DFT results

HfSbTe(100) surface in #71, film 7.7 angstroms in thickness / AM05 (remark: doubtful: it includes the strain energy of another functional's geometry) / specific surface energy 1.2 J/m²
magnesium iridium rhodium germanide Mg4IrRhGe2 in #187 / r²SCAN / calculated Eg 0.0 eV
Fe2Ir in C2/m / DFT-LDA / net magnetization 1.9 Bohr magnetons per atom
yttrium scandium nitride YSc2N3 in #63, Si atom occupying a N lattice site (next to 2 Sc and 3 Y), 1 out of 18 / r²SCAN+D3(BJ) / total spin magnetic moment of the cell 1 Bohr magnetons / largest local spin magnetic moment μ_spin 0.340 Bohr magnetons
GeSi11 in #157, neutral Si-site vacancy (site 4 of 5), germanium-rich, 36 atoms/cell / HSE (remark: doubtful: it includes the strain energy of another functional's geometry) / formation energy 4.3 eV
Mg-Au-Bi compound MgAu2Bi in #123 / PET-OMat-S (machine-learned potential) / C44 26.50 GPa / Poisson's ratio (Voigt–Reuss–Hill average) 0.409
TiS2I2, ultrathin sheet / r²SCAN / ionisation energy 6.1 eV
HfZrAuAg in P4mm / GGA-PBEsol / lowest zone-centre optic mode frequency (negative when imaginary) 112.7 1/cm
NdTe, (001) film, about 10 Å thick / PBEsol+SOC / calculated Eg 0.0 eV
Y-Cu-Zn compound Y3Cu4Zn2 in #12, (010) slab, film 6.4 angstroms in thickness / r²SCAN / average distance from each atom to its closest neighbor 2.595 Å / slab thickness between the outermost nuclei 4.428 Å / smallest interatomic separation 2.442 Å
PtNi6Ge in P-6m2, neutral Pt-on-Ni antisite (site 2 of 2), 24-atom cell, from the pure elements / r²SCAN (remark: doubtful: it includes the strain energy of another functional's geometry) / formation energy 0.2 eV
Ti-Mn-Fe-Pt compound TiMnFePt in #216, neutral Mn-site vacancy, 32-atom cell, μi = μi(pure element) / MACE-MPA-0 (machine-learned potential) / formation energy 1.7 eV
magnesium palladium oxide Mg2PdO4 in #74, Ca atom occupying a Mg lattice site (6-fold site), 1 out of 16 / r²SCAN / unit cell dimension a 5.974 Å / cell length b 6.065 Å / unit-cell parameter c 8.561 Å / mean dopant-site bond length (CN = 6) 2.249 Å / atomic volume change ΔΩ/Ω0 1.641 %
strontium silver germanide SrAg4Ge2 in #65, (100) slab, film 11.0 angstroms in thickness / PET-OMat-S (machine-learned potential) / specific surface energy 0.8 J/m²
WMo3Se6Te2 in #8, neutral Se-site vacancy (site 6 of 6), supercell size: 24 atoms / r²SCAN+rVV10 / mean radial displacement of the defect's first coordination shell (positive outward) -0.069 Å / largest displacement of a host atom 0.088 Å
cadmium mercury sulfide CdHg2S3 in #9 / r²SCAN / mean interatomic distance between sulfur and its 4 nearest neighbouring atoms 2.563 Å
K2Li3Br5 in C2/m / r²SCAN+D4 / hole effective mass (harmonic mean over directions) 1.209 m₀
Mg2Zn3Se4Te(11-20) surface in #160, film 8.2 angstroms in thickness / HSEsol+SOC / calculated Eg 2.8 eV
Ni8Ge in I4/mmm, neutral H interstitial, 27-atom cell / GGA-PBEsol (remark: doubtful: the average over energy may be far from the value at the Fermi level itself, and can even change the other way) / spin polarization near the Fermi level -27.67 %
monoclinic BaBiO3 in #12 / WC / DOS within ~0.4 eV of EF 0.079 states/eV per atom
Y-Hf-Pt-Ga compound YHfPt4Ga2 in #187 / GGA-PBEsol / C33 244.2 GPa / C44 54.79 GPa / Poisson's ratio (Voigt–Reuss–Hill average) 0.347 / longitudinal wave velocity of the polycrystalline aggregate 4.155 km/s / transverse elastic wave velocity in the polycrystal 2.012 km/s / θD from the mean sound velocity 259.1 K
ZrSeTe in #12, ultrathin sheet, layer count 2 / r²SCAN+D3(BJ) (remark: doubtful: the gap is so narrow that the bands may be crossed or inverted) / calculated Eg 0.0 eV
yttrium lutetium scandium oxide Y2LuScO6 in #187, (11-20) slab, film 7.2 angstroms in thickness / r²SCAN / electron affinity χ 1.5 eV
W-Cr compound WCr3 in #225, (110) slab, film 6.2 angstroms in thickness / PBEsol+DMFT / largest local d moment surviving at long times in the paramagnet 0.689 Bohr magnetons / largest unscreened (instantaneous) d-shell local moment 2.297 Bohr magnetons / m*/m_band 1.448